DFT results

Compound & Space group & System & Functional & Remark & Copper-63 quadrupolar coupling constant [MHz] \\
\hline
cubic yttria & No. 206 & Cu$_{\mathrm{Y}}$, charge -1, spin 1/2, on the Y site with 6 O at a mean 2.28 Å, about C1 symmetry, nucleus: Cu with 4 O at 1.96 to 2.13 Å, part of the defect and with the most spin & PBEsol on HSE06 geometries & not checked against measurements & 55.4 \\